DFT results

pristine m-HfO2(-111), ordered monolayer of the thiol C11H25NS (R-SH → RS* + H*, R = 11-aminoundecyl, H* on a surface anion), 2.29 molecules per nm², 1 per cell; rev-vdW-DF2 (remark: not checked against measurements); energy of reaction per attached molecule starting from the unfunctionalised substrate and the gas (negative if downhill) -2.50 eV; ΔE_rxn per unit area (vs uncoated surface + gas, negative if exothermic) -5.7 eV/nm²
clean Mo(110) single-crystal surface, ordered monolayer of the amine C8H19N (R-NH2 → RNH2*, R = octyl), 4.77 molecules per nm², 1 per cell; optB88-vdW on rev-vdW-DF2 geometries (remark: not checked against measurements); energy of reaction per attached molecule starting from the unfunctionalised substrate and the gas (negative if downhill) -1.87 eV
pristine (111) face of Cu2O, ordered monolayer of the thiol C11H24OS (R-SH → RS* + H*, R = 11-hydroxyundecyl, H* on a surface anion), 4.84 molecules per nm², 3 per cell; r²SCAN+rVV10 on rev-vdW-DF2 geometries (remark: not checked against measurements; a non-stoichiometric surface may be more stable; the molecules pull a cation off the surface, and may etch it); energy of reaction per attached molecule starting from the unfunctionalised substrate and the gas (negative if downhill) -2.80 eV
bare TiN(100), ordered monolayer of the thiol C4H10S (R-SH → RS* + ½ H2, R = butyl), 3.2 molecules per nm², 2 per cell; BEEF-vdW on rev-vdW-DF2 geometries (remark: not checked against measurements); energy of reaction per attached molecule starting from the unfunctionalised substrate and the gas (negative if downhill) -1.16 eV; work function of the bare surface 3.14 eV